Computed values

YAu4Zn3 in R-3m by DFT-PBEsol => density of states within about 0.2 eV of the Fermi energy 0.388 states/eV per atom, VRH shear modulus G 30.27 GPa, Young's modulus (Voigt–Reuss–Hill average) 83.45 GPa, stiffness matrix element C11 190.3 GPa, stiffness matrix element C12 99.97 GPa, stiffness matrix element C13 90.37 GPa
pilsenite (Bi4Te3) in R-3m, rhombohedral, lead substituting for bismuth (6-fold site), 1/16 substitution by hybrid DFT (HSE06) => computed highest occupied to lowest unoccupied eigenvalue gap 0.000 eV
Ag4Si2SeSTe4 in Cm, monoclinic by PET-MAD-S 1.6 (machine-learned potential) => VRH shear modulus G 11.57 GPa, Young's modulus (Voigt–Reuss–Hill average) 31.77 GPa, Γ-point frequency of the computational cell's topmost phonon branch 397.9 cm⁻¹, mixing enthalpy with respect to Cmc21 Ag2SiSeTe2 and Cmc21 Ag2SiSTe2 0.869 meV/atom, νH 0.373, longitudinal sound velocity vl (polycrystalline) 3.200 km/s
Nb6WIr in Amm2, orthorhombic, vanadium substituting for niobium (site 1 of 4), 1/24 substitution by vdW-DF-cx (remark: doubtful: it includes the strain energy of another functional's geometry) => substitutional energy 0.17 eV
chalcopyrite copper gallium telluride, iron substituting for copper, 1/8 substitution by SevenNet-0 (machine-learned potential) => substitutional energy 0.86 eV
copper antimony disulfide (CuSbS2) in P-1, triclinic, neutral missing antimony atom, pure-element reservoirs, 32-atom supercell by DFT (r2SCAN) => formation enthalpy 1.36 eV
Mg5PbGe6O18 in C2/c, far pair by hybrid DFT (HSE06) => computed largest spacing between adjacent energy levels near the Fermi level 3.224 eV, computed highest occupied to lowest unoccupied eigenvalue gap 3.224 eV, energy change ΔE on forming the pair from isolated defects -0.500 eV
Mg2TiRh4In in P4/mmm, Ga substituting for In, 1 in 4 by hybrid DFT (HSE06) => density of states within about 0.4 eV of the Fermi energy 0.205 states/eV per atom
MnFe2Co2 in P3m1, trigonal, gallium substituting for iron (next to 9 Fe and 3 Mn), 25% Ga doping by hybrid DFT (HSE06) => density of states within about 0.4 eV of the Fermi energy 0.348 states/eV per atom, spin polarization near the Fermi level -39.15 %, net magnetic moment of the simulation cell (spin only) 25.42 Bohr magnetons, highest spin magnetic moment among all atomic sites 4.051 Bohr magnetons
ZrRh5In4 in P4/mmm, tetragonal by DFT-PBEsol => lowest optical-branch frequency at the BZ center (negative for an imaginary mode) 54.57 cm⁻¹
La2Sb in I4/mmm, tetragonal, (100) surface, 9.1-Å-thick slab by WC => surface energy per unit area 1.01 J/m^2
HfZr2N in Cmc21, orthorhombic, (100) surface, 8.0-Å-thick slab by rev-vdW-DF2 => WF 3.32 eV